ZnAs₂Te in R3m (-0.5% biaxial strain in the (0001) plane) was studied in rev-vdW-DF2, where its calculated minimum direct band gap equals 0.668 eV.
Ag₂CdZn₃Ga₂S₈ in P1 (at 8 GPa) was studied in r²SCAN, where its calculated minimum direct band gap equals 2.329 eV.
Within HSE06+D3, paraguanajuatite (Bi₂Se₃) (+1% uniaxial strain along [11-20]) is found to have a calculated minimum direct band gap of 0.897 eV, a strain energy of 0.610 meV atom⁻¹ and an axial stress under uniaxial loading (tensile positive) of 0.669 GPa. When unstrained Bi2Se3 (tetradymite, R-3m) is measured, the band gap is 0.27 eV (298 K).
Within DD-r2SCANH, C₈H₁₂O₄ in P1̄ (at 8 GPa) is found to have a calculated minimum direct band gap of 6.678 eV.
NaS in Cmce (+0.75% shear strain between [100] and [010]) was studied in GLLB-SC, where its calculated minimum direct band gap equals 3.853 eV.
Within HSE06, Cs₂ScBr₅ in P4/mmm (on the lattice of Cs2ScCl5) is found to have a calculated minimum direct band gap of 4.073 eV, a Hill shear modulus of 8.98 GPa, a Hill Young's modulus EH of 23.30 GPa, an elastic stiffness c11 of 29.66 GPa, an elastic stiffness c12 of 5.26 GPa and an elastic stiffness c13 of 12.28 GPa.
Within GW (G₀W₀@HSE06), Zr₂N₂O in I4/mmm (+3% biaxial strain in the (100) plane) is found to have a calculated minimum direct band gap of 3.299 eV.
Within HISS, C₃₄H₄₄ in P1̄ (at 3 GPa) is found to have a calculated minimum direct band gap of 2.072 eV.
Within rev-vdW-DF2, WMo3S2Se6 in P3m1 is found to have a calculated minimum direct band gap of 0.989 eV.
CaH2Se2 in P-3m1 (on the lattice of CaH2S2) was studied in HSE06, where its calculated minimum direct band gap equals 3.878 eV.
ZrSn₂S₄Se₂ in Cm was studied in CAM-B3LYP, where its calculated minimum direct band gap equals 4.549 eV.
Within HSE06+D3, SeO₂ in Pmc2₁ (-2% biaxial strain in the (010) plane) is found to have a calculated minimum direct band gap of 5.609 eV, a median energy of optical transitions of 9.200 eV, a strain energy of 3.356 meV atom⁻¹ and a mean in-plane stress σ∥ (positive = tensile) of -1.670 GPa.